Crystal; Symmetry; Method; Result
rhombohedral In₃Al₄P₄As₃; R3m; PET-OMat-S (machine-learned potential); "elastic tensor component C44 30.10 GPa; Poisson's ratio (Voigt–Reuss–Hill average) 0.274; HV (empirical estimate) 5.150 GPa; vL (polycrystal) 5.291 km s⁻¹; transverse elastic wave velocity in the polycrystal 2.953 km s⁻¹; Debye temperature from elastic constants 338.0 K"
rhombohedral Ti₂SiN; R3̄m; HSE06; elastic tensor component C44 3.50 GPa
cubic MgTiIrZn; F4̄3m; PBEsol; "elastic tensor component C44 81.96 GPa; orientationally averaged unscreened plasma frequency 3.920 eV; orientation-averaged ρλ product 10.99 10⁻¹⁶ Ω m²; Poisson's ratio (Voigt–Reuss–Hill average) 0.346; vL (polycrystal) 4.832 km s⁻¹; transverse elastic wave velocity in the polycrystal 2.347 km s⁻¹"
ScAgCuAl; F-43m; HSEsol; "elastic tensor component C44 63.05 GPa; Poisson's ratio (Voigt–Reuss–Hill average) 0.332; vL (polycrystal) 5.153 km s⁻¹; transverse elastic wave velocity in the polycrystal 2.583 km s⁻¹; Debye temperature from elastic constants 342.5 K"
rhombohedral CsAg₂CeCl₆; R3; PBEsol; "elastic tensor component C44 5.22 GPa; maximum site-projected spin moment 0.972 μB; Poisson's ratio (Voigt–Reuss–Hill average) 0.403; vL (polycrystal) 2.908 km s⁻¹; transverse elastic wave velocity in the polycrystal 1.173 km s⁻¹; Debye temperature from elastic constants 130.3 K"
cubic Ni₇Zn; Fm3̄m; PBEsol; "elastic tensor component C44 142.1 GPa; maximum site-projected spin moment 0.482 μB; Poisson's ratio (Voigt–Reuss–Hill average) 0.303; vL (polycrystal) 6.118 km s⁻¹; transverse elastic wave velocity in the polycrystal 3.252 km s⁻¹; Debye temperature from elastic constants 492.5 K"
NaAuF6; R-3; PBEsol; elastic tensor component C44 8.49 GPa
tetragonal Mg₂ScZrAu₂In₂; P4̄m2; PET-OMat-S (machine-learned potential); "elastic tensor component C44 41.52 GPa; Poisson's ratio (Voigt–Reuss–Hill average) 0.362; vL (polycrystal) 3.701 km s⁻¹; transverse elastic wave velocity in the polycrystal 1.721 km s⁻¹; Debye temperature from elastic constants 211.0 K"
Zn6SnO8; Fm-3m; PBEsol; "elastic tensor component C44 75.03 GPa; Poisson's ratio (Voigt–Reuss–Hill average) 0.327; vL (polycrystal) 5.917 km s⁻¹; transverse elastic wave velocity in the polycrystal 2.997 km s⁻¹; Debye temperature from elastic constants 454.2 K"
hexagonal KBC; P6̄m2; PET-OMat-S (machine-learned potential); "elastic tensor component C44 36.41 GPa; Poisson's ratio (Voigt–Reuss–Hill average) 0.194; vL (polycrystal) 8.922 km s⁻¹; transverse elastic wave velocity in the polycrystal 5.495 km s⁻¹; Debye temperature from elastic constants 795.3 K"
rhombohedral InGa₄As₅; R3m; PET-OMat-S (machine-learned potential); "elastic tensor component C44 29.84 GPa; Poisson's ratio (Voigt–Reuss–Hill average) 0.251; HV (empirical estimate) 5.031 GPa; vL (polycrystal) 4.430 km s⁻¹; transverse elastic wave velocity in the polycrystal 2.555 km s⁻¹; Debye temperature from elastic constants 288.8 K"
tetragonal BaZnAsH; P4/nmm; PET-MAD-S 1.6 (machine-learned potential); "elastic tensor component C44 34.19 GPa; Poisson's ratio (Voigt–Reuss–Hill average) 0.208; vL (polycrystal) 3.881 km s⁻¹; transverse elastic wave velocity in the polycrystal 2.357 km s⁻¹; Debye temperature from elastic constants 279.7 K"
MgAg2Zn; Fm-3m; PBEsol; "elastic tensor component C44 60.84 GPa; Poisson's ratio (Voigt–Reuss–Hill average) 0.362"
tetragonal Sc₂N; I4₁/amd; PET-OMat-S (machine-learned potential); "elastic tensor component C44 83.24 GPa; Poisson's ratio (Voigt–Reuss–Hill average) 0.229; vL (polycrystal) 7.666 km s⁻¹; transverse elastic wave velocity in the polycrystal 4.545 km s⁻¹; Debye temperature from elastic constants 593.0 K"
hexagonal Sc₂GeO; P6₃/mmc; MACE-MPA-0 (machine-learned potential); "elastic tensor component C44 55.69 GPa; Poisson's ratio (Voigt–Reuss–Hill average) 0.305; vL (polycrystal) 6.342 km s⁻¹; transverse elastic wave velocity in the polycrystal 3.358 km s⁻¹; Debye temperature from elastic constants 448.5 K"
rhombohedral Co₃IrGeSi₃; R3; PET-OMat-S (machine-learned potential); "elastic tensor component C44 84.58 GPa; Poisson's ratio (Voigt–Reuss–Hill average) 0.317; vL (polycrystal) 5.868 km s⁻¹; transverse elastic wave velocity in the polycrystal 3.037 km s⁻¹; Debye temperature from elastic constants 442.1 K"
trigonal Sr₃Ti₂HfO₉; P3̄m1; MACE-MPA-0 (machine-learned potential); "elastic tensor component C44 105.4 GPa; Poisson's ratio (Voigt–Reuss–Hill average) 0.249; vL (polycrystal) 7.177 km s⁻¹; transverse elastic wave velocity in the polycrystal 4.149 km s⁻¹; Debye temperature from elastic constants 584.8 K"
ZnTa2O6; P42/mnm; MACE-MPA-0 (machine-learned potential); "elastic tensor component C44 75.52 GPa; Poisson's ratio (Voigt–Reuss–Hill average) 0.301; vL (polycrystal) 6.005 km s⁻¹; transverse elastic wave velocity in the polycrystal 3.206 km s⁻¹; Debye temperature from elastic constants 467.1 K"
rhombohedral Sc₂AgC; R3̄m; MACE-MPA-0 (machine-learned potential); "elastic tensor component C44 28.32 GPa; Poisson's ratio (Voigt–Reuss–Hill average) 0.294; vL (polycrystal) 4.968 km s⁻¹; transverse elastic wave velocity in the polycrystal 2.682 km s⁻¹; Debye temperature from elastic constants 345.2 K"
trigonal TiMoN; P31m; PET-OMat-S (machine-learned potential); "elastic tensor component C44 121.6 GPa; Poisson's ratio (Voigt–Reuss–Hill average) 0.285; vL (polycrystal) 7.553 km s⁻¹; transverse elastic wave velocity in the polycrystal 4.144 km s⁻¹; Debye temperature from elastic constants 597.9 K"
WPtCd; P4/nmm; MACE-MPA-0 (machine-learned potential); "elastic tensor component C44 9.53 GPa; Poisson's ratio (Voigt–Reuss–Hill average) 0.401; vL (polycrystal) 3.366 km s⁻¹; transverse elastic wave velocity in the polycrystal 1.371 km s⁻¹; Debye temperature from elastic constants 179.5 K"
trigonal HfNbRuN₃; P312; PET-OMat-S (machine-learned potential); "elastic tensor component C44 78.50 GPa; Poisson's ratio (Voigt–Reuss–Hill average) 0.360; vL (polycrystal) 5.996 km s⁻¹; transverse elastic wave velocity in the polycrystal 2.802 km s⁻¹; Debye temperature from elastic constants 422.1 K"
trigonal MgYGaGe₂; P3m1; MACE-MPA-0 (machine-learned potential); "elastic tensor component C44 27.60 GPa; Poisson's ratio (Voigt–Reuss–Hill average) 0.273; vL (polycrystal) 4.371 km s⁻¹; transverse elastic wave velocity in the polycrystal 2.442 km s⁻¹; Debye temperature from elastic constants 287.7 K"
tetragonal TiPd₇; I4/mmm; EAM (force field); "elastic tensor component C44 61.22 GPa; Poisson's ratio (Voigt–Reuss–Hill average) 0.388; vL (polycrystal) 4.485 km s⁻¹; transverse elastic wave velocity in the polycrystal 1.919 km s⁻¹; Debye temperature from elastic constants 260.6 K"